Calculated properties

ordered Ga0.5Al0.5As0.25Sb0.75 (Cm), (0 1 0) slab, 4.3 Å thick film by PET-MAD-S 1.6 (machine-learned potential) -> surface formation energy 0.53 J m-2
AgO4Ru (P-1), (0 1 0) slab, 4.8 Å thick film by r²SCAN -> DOS near EF (about ±0.2 eV) 0.214 states/eV per atom
TaMo3C4 (Pm-3m) by DFT-LDA -> calculated bandgap 0.00 eV
CaScSe2 (R-3m), (11-20) slab, 5.9 Å thick film by HSE -> DOS near EF (about ±0.2 eV) 0.274 states/eV per atom